Computed values

Task: estimate the mBEEF result for AuCuBa2O4 [P4/mmm].
Answer: atomic volume 17.3 Å³/atom